{"formula": "N5ScZr4", "sg": "I4/m", "case": "Vac_{N}^{0} center, site 8h at 0.1 0.7 0, N-rich", "xc": "r2SCAN", "formation energy [eV]": 3.76}